Calculated properties

- non-crystalline In–Ga–Zn oxide with [In]:[Ga]:[Zn] = 4:1:1, O atom (bonded to 1 In, 1 Ga and 2 Zn; 3.25 Å from the defect) at interstitial H (charge +1; as a hydroxyl; nearest metals In at 2.3 Å, In at 2.6 Å, Zn at 2.6 Å, In at 2.6 Å and In at 2.8 Å): DFT-r2SCAN (remark: such values missed their lab check; a learned potential made the glass) ¹⁷O quadrupole coupling C_Q (eQV_zz/h) 3.74 MHz, η (EFG) 0.57
- amorphous InGaZnO4 (cooled at 3 K/ps), O atom (bonded to 1 In, 1 Ga and 2 Zn; 2.50 Å from the defect) at an O vacancy holding one H (charge +1; as H on metal; the missing O was bonded to 2 Ga and 1 Zn; nearest metals Ga at 1.7 Å, Zn at 1.8 Å, Ga at 2.1 Å, Zn at 3.6 Å and In at 3.6 Å): LAK on r2SCAN geometries (remark: such values missed their lab check; a learned potential made the glass; includes a lasting rearrangement of the glass) ¹⁷O quadrupole coupling C_Q (eQV_zz/h) -3.57 MHz
- non-crystalline In–Ga–Zn oxide with [In]:[Ga]:[Zn] = 4:2:3, O atom (bonded to 1 Ga and 2 Zn; 3.23 Å from the defect) at an O vacancy holding one H (charge +1; as H on metal; the missing O was bonded to 1 In, 1 Ga and 1 Zn; nearest metals Ga at 1.9 Å, Zn at 2.3 Å, In at 2.6 Å, Zn at 3.0 Å and In at 3.5 Å): HSE06 on r2SCAN geometries (remark: such values missed their lab check; a learned potential made the glass) ¹⁷O quadrupole coupling C_Q (eQV_zz/h) 4.58 MHz
- amorphous In-Ga-Zn oxide (In:Ga:Zn = 2:1:2), O atom (bonded to 2 In and 1 Zn; 2.91 Å from the defect) at interstitial H (charge -1; as H on metal; nearest metals Zn at 1.7 Å, Zn at 1.7 Å, In at 2.7 Å, In at 3.2 Å and Zn at 3.4 Å): HSE06 on r2SCAN geometries (remark: such values missed their lab check; a learned potential made the glass; usually not the lowest form at this charge) ¹⁷O quadrupole coupling C_Q (eQV_zz/h) -2.98 MHz
- amorphous In-Ga-Zn oxide (In:Ga:Zn = 3:2:1), O atom (bonded to 1 In, 2 Ga and 1 Zn; 3.78 Å from the defect) at an O vacancy holding two H (charge 0; as two H on metals; the missing O was bonded to 2 In and 1 Zn; nearest metals In at 2.0 Å, Zn at 2.3 Å, In at 2.4 Å, Ga at 2.8 Å and Ga at 3.4 Å): HSE06 on r2SCAN geometries (remark: such values missed their lab check; a learned potential made the glass) ¹⁷O quadrupole coupling C_Q (eQV_zz/h) 3.57 MHz
- non-crystalline Ga-Zn oxide of metal composition Ga:Zn = 1:2, O atom (bonded to 2 Ga and 2 Zn; to 1 Ga and 2 Zn without the defect; 2.73 Å from the defect) at an O vacancy holding two H (charge 0; as two H on metals; the missing O was bonded to 2 Ga and 1 Zn; nearest metals Ga at 1.8 Å, Zn at 2.0 Å, Zn at 2.5 Å, Zn at 2.6 Å and Zn at 3.5 Å): HSE06 on r2SCAN geometries (remark: such values missed their lab check; a learned potential made the glass; includes a lasting rearrangement of the glass) ¹⁷O quadrupole coupling C_Q (eQV_zz/h) -2.60 MHz
- non-crystalline In–Ga–Zn oxide with [In]:[Ga]:[Zn] = 1:3:2, O atom (bonded to 1 In, 1 Ga and 2 Zn at 1.89 to 2.15 Å), melt-quench model no. 1, without defects: r2SCAN with semicore states (remark: such values missed their lab check; a learned potential made the glass) ¹⁷O quadrupole coupling C_Q (eQV_zz/h) 2.24 MHz
- amorphous In-Ga-Zn oxide (In:Ga:Zn = 1:1:4), O atom (bonded to 1 In and 3 Zn; 2.93 Å from the defect) at an O vacancy (charge 0; the missing O was bonded to 2 In and 2 Zn; nearest metals In at 1.8 Å, In at 2.2 Å, Zn at 2.4 Å, Zn at 3.0 Å and Zn at 3.4 Å): LAK on r2SCAN geometries (remark: such values missed their lab check; a learned potential made the glass; it may ionize in a larger cell) ¹⁷O quadrupole coupling C_Q (eQV_zz/h) 1.99 MHz
- non-crystalline In-Zn oxide of metal composition In:Zn = 1:1, O atom (of a hydroxyl; neighbours Zn at 2.05 Å (which has 4 O), In at 2.11 Å (4 O); H at 0.977 Å; 0.98 Å from the defect) at an O vacancy holding two H (charge +2; as one H on metal and a hydroxyl; the missing O was bonded to 4 In; nearest metals In at 1.9 Å, In at 2.2 Å, In at 2.3 Å, In at 2.3 Å and Zn at 3.5 Å): DFT-r2SCAN (remark: such values missed their lab check; a learned potential made the glass; the sign means little, as η is near 1) ¹⁷O quadrupole coupling C_Q (eQV_zz/h) -5.76 MHz, η (EFG) 0.94
- amorphous Ga2O3, O atom (bonded to 3 Ga; 2.96 Å from the defect) (the higher in coupling of 2 such) at an O vacancy (charge 0; the missing O was bonded to 3 Ga; nearest metals Ga at 1.3 Å, Ga at 1.7 Å, Ga at 3.0 Å, Ga at 3.2 Å and Ga at 3.3 Å): LAK on r2SCAN geometries (remark: such values missed their lab check; a learned potential made the glass; includes a lasting rearrangement of the glass) ¹⁷O quadrupole coupling C_Q (eQV_zz/h) 5.50 MHz
- non-crystalline In-Ga oxide of metal composition In:Ga = 1:1, O atom (bonded to 1 In and 2 Ga at 1.83 to 2.23 Å), melt-quench model no. 2, without defects: DFT-r2SCAN (remark: such values missed their lab check; a learned potential made the glass) ¹⁷O quadrupole coupling C_Q (eQV_zz/h) 6.55 MHz, η (EFG) 0.30
- non-crystalline Ga-Zn oxide of metal composition Ga:Zn = 5:1, O atom (bonded to 2 Ga and 1 Zn; 2.77 Å from the defect) at an O vacancy (charge 0; the missing O was bonded to 2 Ga and 2 Zn; nearest metals Zn at 1.6 Å, Ga at 1.6 Å, Zn at 2.2 Å, Ga at 2.3 Å and Ga at 3.2 Å): LAK on r2SCAN geometries (remark: such values missed their lab check; a learned potential made the glass) ¹⁷O quadrupole coupling C_Q (eQV_zz/h) 5.42 MHz
- non-crystalline In-Ga oxide of metal composition In:Ga = 2:1, O atom (bonded to 4 In; 3.99 Å from the defect) at interstitial H (charge -1; as a hydroxyl; nearest metals In at 2.5 Å, Ga at 2.5 Å, In at 2.6 Å, In at 2.6 Å and In at 2.9 Å): DFT-r2SCAN (remark: such values missed their lab check; a learned potential made the glass; it may ionize in a larger cell; metals trap two of the electrons, and in HSE06 such forms are almost never as stable as charge +1; includes a lasting rearrangement of the glass) ¹⁷O quadrupole coupling C_Q (eQV_zz/h) 1.47 MHz, η (EFG) 0.71
- non-crystalline In–Ga–Zn oxide with [In]:[Ga]:[Zn] = 2:1:3, O atom (bonded to 2 In and 2 Zn; to 1 In and 2 Zn without the defect; 3.07 Å from the defect) at interstitial H (charge -1; as H on metal; nearest metals Zn at 1.6 Å, Zn at 1.7 Å, In at 2.9 Å, In at 3.1 Å and Zn at 3.3 Å): DFT-r2SCAN (remark: such values missed their lab check; a learned potential made the glass; usually not the lowest form at this charge) ¹⁷O quadrupole coupling C_Q (eQV_zz/h) -2.59 MHz, η (EFG) 0.53
- non-crystalline In–Ga–Zn oxide with [In]:[Ga]:[Zn] = 2:1:1, O atom (bonded to 4 In at 2.10 to 2.26 Å), melt-quench model no. 5, without defects: r2SCAN with semicore states (remark: such values missed their lab check; a learned potential made the glass; the sign means little, as η is near 1) ¹⁷O quadrupole coupling C_Q (eQV_zz/h) 1.84 MHz
- non-crystalline In-Ga oxide of metal composition In:Ga = 3:1, O atom (bonded to 3 In; 3.08 Å from the defect) at an O vacancy (charge +2; the missing O was bonded to 1 In and 2 Ga; nearest metals Ga at 2.0 Å, Ga at 2.1 Å, In at 2.2 Å, Ga at 3.2 Å and In at 3.2 Å): DFT-r2SCAN (remark: such values missed their lab check; a learned potential made the glass) ¹⁷O quadrupole coupling C_Q (eQV_zz/h) 3.89 MHz, η (EFG) 0.50
- non-crystalline In-Ga oxide of metal composition In:Ga = 1:2, O atom (bonded to 3 Ga at 1.86 to 1.92 Å), melt-quench model no. 1, without defects: LAK on r2SCAN geometries (remark: such values missed their lab check; a learned potential made the glass) ¹⁷O quadrupole coupling C_Q (eQV_zz/h) 4.58 MHz
- non-crystalline In–Ga–Zn oxide with [In]:[Ga]:[Zn] = 1:4:1, O atom (bonded to 3 Ga; 2.50 Å from the defect) at an O vacancy holding one H (charge -1; as H on metal; the missing O was bonded to 1 In and 2 Ga; nearest metals Ga at 1.7 Å, In at 1.8 Å, Ga at 2.3 Å, Ga at 3.2 Å and Ga at 3.3 Å): DFT-r2SCAN (remark: such values missed their lab check; a learned potential made the glass; metals trap two of the electrons, and in HSE06 such forms are almost never as stable as charge +1) ¹⁷O quadrupole coupling C_Q (eQV_zz/h) 5.85 MHz, η (EFG) 0.84
- amorphous In-Ga-Zn oxide (In:Ga:Zn = 1:1:2), O atom (bonded to 4 Zn; 2.58 Å from the defect) at an O vacancy holding two H (charge 0; as two H on metals; the missing O was bonded to 2 In and 2 Zn; nearest metals Zn at 2.1 Å, Zn at 2.2 Å, In at 2.2 Å, In at 2.5 Å and Zn at 3.5 Å): DFT-r2SCAN (remark: such values missed their lab check; a learned potential made the glass) ¹⁷O quadrupole coupling C_Q (eQV_zz/h) -2.62 MHz, η (EFG) 0.39
- non-crystalline In–Ga–Zn oxide with [In]:[Ga]:[Zn] = 2:2:1, O atom (bonded to 2 In, 1 Ga and 1 Zn; to 1 In, 1 Ga and 1 Zn without the defect; 2.41 Å from the defect) at interstitial H (charge -1; as a hydroxyl; nearest metals Zn at 2.2 Å, In at 2.5 Å, In at 2.6 Å, Ga at 2.7 Å and Zn at 2.7 Å): DFT-r2SCAN (remark: such values missed their lab check; a learned potential made the glass; metals trap two of the electrons, and in HSE06 such forms are almost never as stable as charge +1; includes a lasting rearrangement of the glass) ¹⁷O quadrupole coupling C_Q (eQV_zz/h) 2.86 MHz, η (EFG) 0.23
- non-crystalline In–Ga–Zn oxide with [In]:[Ga]:[Zn] = 5:1:6, O atom (bonded to 2 In and 2 Zn; 3.51 Å from the defect) at an O vacancy (charge +2; the missing O was bonded to 1 In and 3 Zn; nearest metals Zn at 2.0 Å, In at 2.3 Å, Zn at 2.4 Å, Zn at 2.5 Å and In at 3.6 Å): HSE06 on r2SCAN geometries (remark: such values missed their lab check; a learned potential made the glass) ¹⁷O quadrupole coupling C_Q (eQV_zz/h) 2.04 MHz
- non-crystalline Ga-Zn oxide of metal composition Ga:Zn = 1:1, O atom (bonded to 3 Ga; 2.78 Å from the defect) at interstitial H (charge +1; as a hydroxyl; nearest metals Ga at 2.4 Å, Ga at 2.5 Å, Ga at 2.5 Å, Zn at 2.6 Å and Zn at 2.7 Å): DFT-r2SCAN (remark: such values missed their lab check; a learned potential made the glass) ¹⁷O quadrupole coupling C_Q (eQV_zz/h) 4.38 MHz, η (EFG) 0.11
- non-crystalline In–Ga–Zn oxide with [In]:[Ga]:[Zn] = 1:2:1, O atom (neighbours Ga at 1.82 Å (which has 4 O), Ga at 1.89 Å (5 O), In at 2.09 Å (5 O); 2.66 Å from the defect) at an O vacancy (charge 0; the missing O was bonded to 1 In, 2 Ga and 1 Zn; nearest metals Ga at 1.6 Å, In at 1.7 Å, Ga at 2.5 Å, Zn at 2.6 Å and In at 3.8 Å): LAK on r2SCAN geometries (remark: such values missed their lab check; a learned potential made the glass) ¹⁷O quadrupole coupling C_Q (eQV_zz/h) 5.55 MHz, η (EFG) 0.37
- amorphous In-Zn oxide (In:Zn = 1:3), O atom (bonded to 1 In and 2 Zn at 1.87 to 2.01 Å), defect-free, quenched sample 1: LAK on r2SCAN geometries (remark: such values missed their lab check; a learned potential made the glass) ¹⁷O quadrupole coupling C_Q (eQV_zz/h) 4.78 MHz